We ran r2SCAN ΔSCF on r2SCAN+rVV10 geometries on a Si atom (bonded to 2 O and 2 C) of intact adsorbed SiMe2(OMe)2 on bare Cu(111) (coverage 1.14 per nm²) (remark: not checked against measurements) and found that its initial-state part of the Si 2p3/2 shift (relative to Si bonded to 2 O and 2 C in gaseous SiMe2(OMe)2, after adding the adsorbate-free surface's work function) is 2.02 eV.
When gaseous GeF4(OMe2) (name: (dimethyl ether)tetrafluorogermanium) is calculated with binary-encounter-Bethe (BEB) theory on Hartree-Fock orbitals with an ωB97M-V threshold (remark: this method missed its lab check), the maximum total electron-impact ionization cross section is 12.4 Å².
We ran r2SCAN+rVV10//rev-vdW-DF2 on the reaction Si2H6* → SiH3SiH2* + H* on Si-terminated Mo3Si(110) precovered with 8.9 Si per nm² (1.35 nm² cell) (remark: the same calculation in rev-vdW-DF2 missed its lab check on clean surfaces' barriers) and found that its activation energy (E_a) relative to the adsorbed reactant state is 0.42 eV, its reverse activation barrier from the separately adsorbed products is 1.65 eV and its TS energy vs. gas-phase reactant is 0.00 eV.
We ran r2SCAN on HSE06 geometries on the C(N)–Ge(Al) complex in wurtzite AlN [P6_3mc] (charge +1, spin 1/2, about Cs symmetry, nucleus: Al with 3 N at 1.87 to 1.91 Å and 1 C at 1.97 Å, 1.97 Å from the atom with the most spin, mean of 2 alike) and found that its ²⁷Al C_Q is 3.81 MHz and its spin-up minus spin-down electron count in the atom's Voronoi cell is 0.010 electrons.
We ran DFT-HSE06 on the C(B)–Va(B) complex in h-BN (at the measured lattice, charge 0, spin 1, about Cs symmetry, nucleus: N with 2 B at 1.40 Å, with the most spin) (remark: not fully relaxed) and found that its isotropic ¹⁴N hfcc is 44.1 MHz, its axial part b of the ¹⁴N hyperfine interaction (A∥ = a_iso + 2b) is 19.6 MHz, its ¹⁴N NQCC is 4.06 MHz, its η_EFG is 0.21, its spin-up minus spin-down electron count in the atom's Voronoi cell is 0.798 electrons and its N_s↑ − N_s↓ in the atom's PAW sphere is 0.041 electrons.
When an O atom (bonded to 1 In, 1 Ga and 2 Zn; 3.76 Å from the defect) at an O vacancy with two H 3.6 and 3.9 Å away (charge +2; as one H on metal and a hydroxyl; the missing O was bonded to 1 In and 3 Zn; the metals nearest to the vacant site are Zn at 1.7 Å, Zn at 2.2 Å, Zn at 2.2 Å, In at 2.5 Å and Zn at 3.0 Å) in amorphous indium gallium zinc oxide with an atomic ratio of In:Ga:Zn = 2:1:3 is calculated with HSE06 on r2SCAN geometries (remark: such values missed their lab check; a learned potential made the glass), the ¹⁷O NMR quadrupolar coupling parameter C_Q is 1.87 MHz.
When InP [P6_3mc] (wurtzite structure, in tension along [2-1-10], other stresses relaxed) is calculated with DFT-PBEsol, the Cauchy stress at 15% tensile strain is 8.93 GPa, the Cauchy stress at 17.5% tensile strain is 9.55 GPa, the Cauchy stress at 20% tensile strain is 9.97 GPa, the Cauchy stress at 22.5% tensile strain is 10.1 GPa and the Cauchy stress at 23.8% tensile strain is 10.0 GPa.
We ran DFT-r2SCAN on a (110)-oriented surface of TaN [Fm-3m] (15.5 Å slab, a cut that shares one atomic plane's atoms between the two sides, with N outermost on one side and Ta on the other, reconstructed in a cell of 3.11 × 8.79 Å, on the side cut with Ta outermost, for the Ta atom 1.70 Å below the outermost atom) (remark: in r2SCAN the structure is unstable, or nearly so, even before it's strained; may depend on the slab's thickness; r2SCAN probably overstates the clean faces' magnetism; the clean faces are a reconstruction, which may need heat to form; the slab may have begun to change phase, so it may depend on the thickness; the slab has begun to turn into another phase) and found that its partial charge from Bader analysis is 1.00 e and its nearest Ta–N separation is 2.04 Å.
We ran HSE06 on r2SCAN+rVV10 geometries on GaN in the flat-layer P6_3/mmc-type hexagonal structure (planarity imposed), with Ca on 8.33% and Zr on 8.33% of cation sites (clamped to the wurtzite phase's (0001) plane at 0% biaxial strain, one quasi-random Ga40Ca4Zr4N48 cell) (remark: not checked against measurements) and found that its film energy relative to the wurtzite-type film is 439.2 meV per formula unit.
When the YCl3 + HCOOH → Y(HCOO)Cl2 + HCl protolysis transition state in the gas phase (singlet path) is calculated with ωB97X-D3(BJ), the r_H–Cl (forming bond) is 1.39 Å and the Mayer bond order of the incipient H···Cl bond is 0.72.
When the Hf primary knock-on atom (PKA) in HfO2 (monoclinic baddeleyite structure, axes a < b < c, β = 99°, bonded to 7 O, 192-atom cell at 0 K, kicked about 3° off [010], 38° from pointing at a bonded neighbour, on a line that passes 1.3 Å from the O atom 1.6 Å ahead, one trajectory after a recoil of 42.8 eV) is calculated with HSE06 on r2SCAN geometries (remark: not checked against measurements), the E_stored (relaxed defect configuration) is 12.86 eV.
When a Ru atom (bonded to 4 O, and to Co of the surface) of intact adsorbed RuO4 on bare CoSi2(111) slab whose topmost trilayer is Si–Co–Si (coverage 0.91 per nm²) is calculated with PBEsol ΔSCF on r2SCAN+rVV10 geometries (remark: not checked against measurements; partly dissociated, with a bond stretched by over 18%; may be in another magnetic state; at best metastable, as a reacted form is lower; a bond of the surface opens; less sure for a transition metal in a compound), the XPS chemical shift of Ru 3d5/2 vs. Ru bonded to 4 O in RuO4(g) (adsorbate-free surface work function added) is -9.63 eV.
When a cyclopentadiene molecule adsorbed on the (100) face of iridium is calculated with optB88-vdW//rev-vdW-DF2 (remark: the same calculation in rev-vdW-DF2 missed its lab check on binding energies), the Gibbs adsorption energy within the harmonic approximation at 200 °C and 10 Pa is -1.49 eV, the Gibbs adsorption energy within the harmonic approximation at 300 °C and 10 Pa is -1.20 eV and the Gibbs adsorption energy within the harmonic approximation at 400 °C and 10 Pa is -0.91 eV.
We ran LAK on r2SCAN geometries on an O atom (bonded to 2 Ga; 2.88 Å from the defect) at an O vacancy holding one H (charge +1; as H on metal; the missing O was bonded to 2 In, 1 Ga and 1 Zn; nearest metals Ga at 2.1 Å, In at 2.2 Å, Zn at 2.3 Å, In at 2.9 Å and Ga at 3.5 Å) in amorphous indium gallium zinc oxide with an atomic ratio of In:Ga:Zn = 2:3:1 (remark: such values missed their lab check; a learned potential made the glass) and found that its ¹⁷O NMR quadrupolar coupling parameter C_Q is -4.58 MHz.
We ran transition-state theory on HSE06-D3(BJ)//r2SCAN+rVV10 on the reaction Y-O-H* + InMe3 → Y-O-InMe2* + CH4 (next cycle's ligand exchange; following O-H* + YCp3 → O-Y(C5H5)2* + CpH and then O-Y(C5H5)2* + H2O → O-Y(C5H5)(OH)* + CpH and then O-Y(C5H5)(OH)* + H2O → O-Y(OH)2* + CpH; the grafted Y is bonded to three O and one OH of the surface) on α-cristobalite SiO2(101) with 4.9 single silanols per nm² (1.63 nm² cell) (remark: r2SCAN+rVV10 missed its lab check on barriers; a surface group had already gained or lost an atom, unlike in the equation; the reference surface relaxed to a lower form; the starting fragment isn't quite the equation's) and found that its common logarithm of the rate coefficient in s⁻¹ for reaction from the adsorbed state at T = 400 °C is 4.3.
We ran PBEsol ΔSCF on r2SCAN geometries on the Zn(Ga)–Ga(i) complex in beta-Ga2O3 [C2/m] (charge +2, on the Ga site with 4 O at 1.84 to 1.87 Å, atom: Ga with 4 O at 1.81 to 1.94 Å, part of the defect) (remark: such values missed their lab check, which had only other elements) and found that its Ga 2p binding energy minus its site-averaged value in the defect-free lattice is 1.08 eV.
We ran r2SCAN on HSE06 geometries on the La(Hf)–Y(Hf) complex in HfZrO4 [Pc] (polar orthorhombic phase, Hf and Zr in alternate (001) planes, charge -1, spin 1/2, about C1 symmetry, nucleus: Zr with 7 O at 2.04 to 2.30 Å, 4.04 Å from the atom with the most spin) (remark: this charge is never the stable one) and found that its ⁹¹Zr nuclear quadrupole coupling constant (NQCC) is 22.6 MHz and its spin-up minus spin-down electron count in the atom's Voronoi cell is 0.008 electrons.
When the Ge(Zr)–La(Zr) complex in monoclinic ZrO2 (charge 0, spin 1/2, about C1 symmetry, nucleus: O with 1 Ge at 1.87 Å, 1 O at 2.15 Å, 1 Zr at 2.17 Å and 1 La at 2.52 Å, 2.15 Å from the atom with the most spin) is calculated with r2SCAN on HSE06 geometries (remark: a lower, rearranged state exists), the C_Q(¹⁷O) is 6.88 MHz and the spin-up minus spin-down electron count in the atom's Voronoi cell is 0.403 electrons.
When wurtzite AlN with 16.7% Ca and 16.7% Si on the cation sublattice ((0001) film at +3% biaxial strain, one quasi-random Al32Ca8Si8N48 cell, lowest unconstrained path found for polarization reversal in 48 formula units) is calculated with HSE06 on r2SCAN+rVV10 geometries (remark: not checked against measurements), the transition-state energy for polarization switching, relative to the initial polar state is 56.7 meV per formula unit.
When P on Si's site next to a vacancy of N in beta-Si3N4 [P63/m] (on the N site with 3 Si neighbours at a mean 1.74 Å, net spin 0 μB at charge +2 and 1 μB at charge +1) is calculated with DFT-r2SCAN (remark: one charge is never the lowest (negative U); this method missed its lab check), the ε(1+/2+) − E_v is 1.25 eV and the E_c − ε(1+/2+) is 3.73 eV.
When the band of the antisymmetric Ga-N stretch of NH bonded to three Ga (2 modes per cell) at the reacting site after the step H2O(g) → OH* + H* (at two bonded surface atoms (bare Ga and bare N)) on clean (10-10) surface of GaN (1.3 nm² cell) is calculated with rev-vdW-DF2 (remark: the product may have lower forms), the mean bond distance of the stretching bonds is 1.952 Å.
When an extra Sr atom in amorphous La2O3 (charge +2, Fermi level at mid-gap, mean over cells' lowest sites) is calculated with DFT-r2SCAN (remark: not checked against measurements; a learned potential made the glass; the glass settled further in some cells), the incorporation energy with respect to bulk Sr is -4.72 eV and the solution energy referenced to the isolated Sr atom is -6.55 eV.
We ran r2SCAN-D4/SMD//B3LYP-D4 on the aqueous cleavage of the Si-Ge bond of Si(SiH3)2(OH)-GeH3 (a cluster model of SiGe) by HF2⁻ (3 further explicit waters, etchant at 1 mol/L, associative path) (remark: this method missed its lab check; the change with temperature is unreliable; ωB97M-V's barriers for Ge and SiGe are far above those from measured etch rates) and found that its base-10 logarithm of the per-bond Eyring rate in s⁻¹ at 80 °C and an etchant concentration of 1 mol L⁻¹ is 4.9.
We ran binary-encounter-Bethe (BEB) theory on G0W0 levels//ωB97X-D3(BJ) on gaseous SnHCl (name: chlorohydridotin) (remark: not checked against measurements) and found that its electron energy at which the ionization cross section peaks is 56 eV.
We ran ωB97M-V on a saddle from the learned potential OrbMol-v2 on the gas-phase oxidative-addition pathway from CoCl2 + SiH2Cl2 to CoH(SiHCl2)Cl2 (remark: not checked against measurements; DFT didn't confirm this saddle) and found that its transition-state electronic energy relative to the separated reactants (quartet path) is 266.3 kJ/mol.
When amorphous W39Si23N38 with one W atom replaced by In (mean over sites) is calculated with RPBE on r2SCAN geometries (remark: not checked against measurements; a learned potential made the glass; only 2 sites gave a value; sites were chosen for an easy hop of the host's atom), the jump barrier into an adjacent tungsten vacancy is 1.03 eV.
When the Cl(Si) defect in c-Si (charge 0, spin 1/2, about C1 symmetry, nucleus: Si with 4 Si at 2.35 to 2.36 Å, 3.63 Å from the atom with the most spin) is calculated with r2SCAN on HSE06 geometries (remark: may be spin-contaminated), the spin-up minus spin-down electron count in the atom's Voronoi cell is 0.033 electrons.
When Mo(N(CH3)2)4 adsorbed on Mo(321) precovered with 3.0 N(CH3)2 per nm² (1.67 nm² cell) is calculated with RPBE//rev-vdW-DF2 (remark: the same calculation in rev-vdW-DF2 missed its lab check on clean surfaces; an adsorbed state may be short-lived), the shift in adsorption energy vs. the clean surface (positive if weaker) is 3.88 eV.
When a single interstitial B atom in a-Cu50Zr50 (relaxed from the largest voids, mean over sites) is calculated with DFT-r2SCAN (remark: not checked against measurements; a learned potential made the glass), the incorporation energy with respect to bulk B is -0.73 eV and the dissolution energy at the saddle point of the lowest-barrier hop, relative to bulk B is 0.09 eV.
When CH3OH(ads) → CH3O(ads) + H(ads) on Ru(10-15) at a PhEt precoverage of 1.8 nm⁻² (1.69 nm² cell, PhEt: ethylbenzene) is calculated with optB88-vdW//rev-vdW-DF2 (remark: the same calculation in rev-vdW-DF2 missed its lab check on clean surfaces' barriers; the clean surface's cell may differ in width), the E_TS(covered) − E_TS(clean), both relative to the gas phase is 0.26 eV.
When the V_W–H complex in WSi2 [I4/mmm] (H next to 1 Si) is calculated with DFT-r2SCAN, the net Bader charge of hydrogen is -0.65 e and the H Bader volume is 6.1 Å^3.
When substitutional Mo on the Cu site at the coincidence-site interface of Al-terminated θ-CuAl2(001) and O-terminated α-quartz SiO2(0001) (substituting on the most open Cu site, one solute atom per 1.08 nm², matched at 3:5 surface cells, rotated by 15°, SiO2 strained by 3.5% and -0.4%) is calculated with DFT-r2SCAN (remark: not checked against measurements; an idealized interface, with no sites tried inside the SiO2; the partner has distorted), the segregation energy from substitutional solution in the CuAl2 bulk (negative when the solute is bound) is -0.81 eV.